* 4H-SiC in #186, Ag substitutional on Si (AgSi), hexagonal Si site, spin moment 2 μB in charge state +1 and 3 μB in charge state 0: HISS (remark: such values missed their lab check) PL band width W(0 K) for electron capture by the +1 state 0.32 eV
* α-cristobalite SiO₂(101) surface with 4.9 single silanol groups per nm², O atom (in C12H15HfO; bonded to H and Hf; accepting 2 H bonds from O) of the adsorbed product of the step O-Hf(MeCp)2(OMe)* + H2O → O-Hf(MeCp)2(OH)* + MeOH (earlier: Hf(MeCp)2Me(OMe) binds at O-H and loses Me as CH4), coverage = 0.61/nm2: r²SCAN on r²SCAN+rVV10 geometries (remark: the product may have lower forms) O Bader charge (ground state) -1.28 e, net Bader charge of the core-ionized oxygen atom, core-hole charge included -0.98 e, ΔN_Bader of the adsorbate (core-hole state minus ground state, overestimates charge transfer) 0.14
* NBr₂ → NBr + Br (gas phase): ωB97M-V//ωB97X-D3(BJ) (remark: not checked against measurements) bond cleavage energy at 0 K 1.49 eV
* a free-standing (110) film of 6 cation layers cut from tetragonal (P42/nmc) HfO2, indexed on a 3.6 × 3.6 × 5.2 Å cell, with 2 HF taken up on each face per 26 Å² cell: r²SCAN on r²SCAN+rVV10 geometries (remark: not checked against measurements; it may have no barrier to the lower form; sensitive to the arrangement of H; only metastable) absolute difference in E_vac between the top and bottom surfaces 0.00 eV